DFT results

With MACE-MPA-0 (machine-learned potential), we obtain for ScInN2 in R-3m an E_form of -0.82 eV atom⁻¹.